DFT results

Q: What does rev-vdW-DF2 give for COOH(ads) on Ru(0001) with an initial EtCp coverage of 1.3 per nm² (slab area 1.59 × 10⁻¹⁴ cm² per cell)?
A: The Bader charge on the adsorbate (net) is -0.47 e, the work function change upon adsorption, ΔΦ is 0.09 eV and the highest harmonic wavenumber of the adsorbate is 3510 cm^-1.

Q: What does rev-vdW-DF2 give for Mo(PhMe) adsorbed on Mo(110)?
A: The Bader charge on the adsorbate (net) is -1.07 e, the ΔΦ upon adsorption (1 adsorbate per 1.12 nm²) is -1.03 eV and the highest harmonic wavenumber of the adsorbate is 3060 cm^-1.

Q: What does r2SCAN+rVV10 give for COS adsorbed on Si(100)-(2×1), with one OH and one H on each dimer, and every OH on the same side of the row (coverage 0.85 per nm², intact) (remark: at best metastable, as a reacted form is lower in r2SCAN+rVV10)?
A: The Bader charge on the adsorbate (net, positive for electron loss) is -0.01 e and the vacuum level shift upon adsorption is -0.16 eV.

Task: estimate the r2SCAN+rVV10 result for adsorption of TiCl4 on Ta-terminated θ-TaN(0001) (bare) (adsorbed as the whole molecule, 1.12 per square nanometre) (remark: partly dissociated, with a bond stretched by over 18%; the surface is metastable, as it has a lower form; at best metastable, as a reacted form is lower in r2SCAN+rVV10).
Answer: Bader charge on the adsorbate (net, positive for electron loss) -1.49 e, adsorption-induced work function change 0.02 eV and size of the Hirshfeld-partitioned spin moment on the adsorbed species 0.93 μB

Task: estimate the r2SCAN+rVV10 result for Si(OEt)4 adsorbed on β-Si3N4(0001) with 6.0 OH and 6.0 NH per nm² (adsorbed as the whole molecule, 0.67 per square nanometre) (remark: the surface is metastable, as it has a lower form).
Answer: Bader charge on the adsorbate (net, positive for electron loss) 0.07 e and vacuum level shift upon adsorption -1.53 eV

Task: estimate the r2SCAN+rVV10 result for BuSH adsorbed on amorphous SiO2 with 4.1 OH per nm² (adsorbed as the whole molecule, 0.69 per square nanometre) (remark: one small patch, and a learned potential made the glass; the surface is metastable, as it has a lower form).
Answer: Bader charge on the adsorbate (net, positive for electron loss) 0.09 e and vacuum level shift upon adsorption -0.16 eV

Task: estimate the rev-vdW-DF2 result for N2H4(ads) on Ir(111) (1.9 CH3C5H4/nm² preadsorbed) (slab area 1.61 × 10⁻¹⁴ cm² per cell).
Answer: Bader charge on the adsorbate (net) 0.19 e, work function change upon adsorption, ΔΦ -0.16 eV and highest harmonic wavenumber of the adsorbate 3378 cm^-1

Q: What does r2SCAN+rVV10 give for the TiF4/α-Al2O3(0001) adsorption system, fluorinated surface with 15.3 bridging fluorine atoms/nm² (adsorbed as the whole molecule, 0.73 per square nanometre)?
A: The Bader charge on the adsorbate (net, positive for electron loss) is 0.00 e and the vacuum level shift upon adsorption is 0.08 eV.

Q: What does r2SCAN+rVV10 give for NF3 adsorbed on fluorinated monoclinic HfO2(-111), with 18.3 F per nm² (coverage 0.76 per nm², intact) (remark: the surface is metastable, as it has a lower form)?
A: The Bader charge on the adsorbate (net, positive for electron loss) is 0.01 e and the vacuum level shift upon adsorption is -0.12 eV.

Q: What does rev-vdW-DF2 give for CH3N(C)CH2CH2N(CH)CH3 adsorbed on NiAl(110) exposing both Al and Ni atoms?
A: The Bader charge on the adsorbate (net) is -1.76 e, the ΔΦ upon adsorption (1 adsorbate per 0.94 nm²) is -1.53 eV and the highest harmonic wavenumber of the adsorbate is 3043 cm^-1.

Q: What does r2SCAN+rVV10 give for SiHCl3 adsorbate on 4H-SiC(0001) with a complete Si–OH termination layer (adsorbed as the whole molecule, 1.02 per square nanometre) (remark: an idealized termination)?
A: The Bader charge on the adsorbate (net, positive for electron loss) is 0.02 e and the vacuum level shift upon adsorption is -0.30 eV.

Task: estimate the rev-vdW-DF2 result for atomic H adsorbed on Al-terminated θ-CuAl2(001) precovered with 10.9 F per nm² (slab area 1.46 × 10⁻¹⁴ cm² per cell) (remark: the surface itself rearranges; the layer has a lower arrangement that the search missed; the search may have missed a lower arrangement of the layer; may include a further rebuilding of the surface).
Answer: Bader charge on the adsorbate (net) -0.85 e, work function change upon adsorption, ΔΦ -0.19 eV and highest harmonic wavenumber of the adsorbate 1564 cm^-1

Q: What does rev-vdW-DF2 give for RuF3 adsorbed on Al-terminated RuAl(100) precovered with 11.2 F per nm² (1.07 nm² cell) (remark: the surface itself rearranges; the layer rearranges into a higher form than its reference, and a lower one may exist)?
A: The Bader charge on the adsorbate (net) is -2.26 e, the work function change upon adsorption, ΔΦ is 0.26 eV and the highest harmonic wavenumber of the adsorbate is 605 cm^-1.

Q: What does r2SCAN+rVV10 give for H2O on pristine rutile-type GeO2(110) (adsorbed as the whole molecule, 0.93 per square nanometre)?
A: The Bader charge on the adsorbate (net, positive for electron loss) is 0.08 e and the vacuum level shift upon adsorption is -0.61 eV.

Q: What does r2SCAN+rVV10 give for Mo(NtBu)2(NMe2)2 adsorbed on TiN(111), with a full layer of NH in the places of the next N (adsorbed as the whole molecule, 0.68 per square nanometre) (remark: an idealized termination)?
A: The Bader charge on the adsorbate (net, positive for electron loss) is -0.01 e and the adsorption-induced work function change is -0.15 eV.

Q: What does rev-vdW-DF2 give for P2/NbSi2(10-12) (Si-terminated) (remark: the surface itself rearranges)?
A: The Bader charge on the adsorbate (net) is -1.48 e, the ΔΦ upon adsorption (1 adsorbate per 1.53 nm²) is -0.06 eV and the highest harmonic wavenumber of the adsorbate is 342 cm^-1.